Computed values

compound & space group & system & theory & remark & E_f [eV] \\
\hline
Cs2RuCl5Br & I4mm & neutral Br vacancy, 36-atom cell, from the pure elements & SCAN+rVV10 & doubtful: it includes the strain energy of another functional's geometry & 1.62 \\
Ta2Rh3 & #43 & neutral Vac_Rh (site 1 of 2), 30-atom cell, Rh-rich & PBEsol & - & 2.41 \\